At the r²SCAN level, Cd2PtAg intermetallic (#123) shows a volume of 17.9 Å³ per atom.

At the PBEsol+SOC level, Fe4Al3GaGe4 (I4mm) shows a density of states within about 0.4 eV of the Fermi level of 0.630 states/eV per atom.